Ac₂AuIrO₈ in P1̄, No. 2
functional: DFT-r2SCAN
electron effective mass along an axis tilted 3 degrees from [11̄0]: 1.3 mₑ
electron effective mass along an axis tilted 8 degrees from [110]: 1.6 mₑ
out-of-plane (⊥ ab) electron effective mass m*: 25 mₑ

Pd₈Cu₃Au₈ in P1̄, No. 2
functional: DFT-r2SCAN
average partial charge on palladium by Bader partitioning: 0.00 e
average partial charge on copper by Bader partitioning: 0.37 e
average partial charge on gold by Bader partitioning: -0.14 e